tetragonal RbBrF [I4/mmm, No. 139] by r2SCAN+D4 => theoretical E_g 2.55 eV
gallium fluoride GaF3, (10-10) slab, thickness of about 7 Å, with substitution of the outermost F by H by DFT (LDA) => ionization potential 8.21 eV
tetragonal intermetallic CuAl7 [P4/mmm, No. 123], Mn at the Cu position (MnCu), 1 in every 8 substituted by DFT-r2SCAN => average DOS within approximately ±0.4 eV of the Fermi level 0.355 states/eV per atom, spin polarization P close to the Fermi level -2.07 %, maximum atom-resolved spin moment 3.309 Bohr magnetons
orthorhombic thallium manganese chloride TlMnCl3 [Pnma, No. 62], (010) slab, 7.5-Å-thick slab by DFT-HSE06 => electron affinity χ 2.64 eV
monoclinic Ba2CaCdTi2Se8 [Pm, No. 6] by PET-OMat-S+D3(BJ) (machine-learned potential) => volume per atom 27.7 A^3/atom
cubic potassium sodium chromium hydride K2NaCrH6 [Fm-3m, No. 225], neutral Cr self-interstitial (Cr_i), 30 atoms per supercell by DFT-r2SCAN (remark: doubtful: the moment doesn't fit the electron count, so bands are partly filled on this k-mesh) => net spin magnetic moment per cell 14.37 Bohr magnetons, maximum atom-resolved spin moment 4.056 Bohr magnetons
orthorhombic PtSi [Pnma], Cu substituting for Pt, 25% Cu by LDA (VWN) => average DOS within approximately ±0.4 eV of the Fermi level 0.291 states/eV per atom
monoclinic Ag2ZnSiO4 [Pc, No. 7], Ru at the Ag position (RuAg) (site 2 of 2), doped with 12.5% ruthenium by DFT-r2SCAN => a-axis lattice constant 5.439 Å, unit cell dimension b 5.523 Å, unit-cell parameter c 8.618 Å, mean dopant-site bond length (CN = 4) 2.258 Å, volume change per atom -0.687 %
rhombohedral barium nickel germanide Ba2NiGe [R3m, No. 160], (11-20) slab, 6.4-Å-thick slab by DFT-r2SCAN => work function φ 2.42 eV
hexagonal hafnium telluride HfTe [P-6m2, No. 187] by DFT-HSE06 => average DOS within approximately ±0.4 eV of the Fermi level 0.124 states/eV per atom
La2WMoC3 [Cm], (010) surface, 8.5 Å film by rev-vdW-DF2 (remark: doubtful: it includes the strain energy of another functional's geometry) => surface energy per unit area 1.84 J/m²
intermetallic PdCuZnAl, (110) slab, roughly 11 angstroms thick by optB86b-vdW => theoretical E_g 0.00 eV
ZrTi3Co2Ge2 [Pm] by DFT-PBEsol => formation energy per atom -0.58 eV/atom
monoclinic barium ruthenium oxide BaRu2O8 [C2/m, No. 12], (110) slab, 9.4-Å-thick slab by DFT-HSE06 => maximum atom-resolved spin moment 0.448 Bohr magnetons
tetragonal intermetallic Hf5Ru4In [P4/mmm, No. 123], (110) slab, 9.0-Å-thick slab by DFT-r2SCAN => average nearest-neighbor distance 2.741 Å, film thickness t from the outermost nuclear positions 7.051 Å, smallest interatomic separation 2.594 Å
La2BiTe [R-3m], Se substituting for Te, 1 in 7 by rev-vdW-DF2 (remark: doubtful: it includes the strain energy of another functional's geometry) => substitution energy -0.62 eV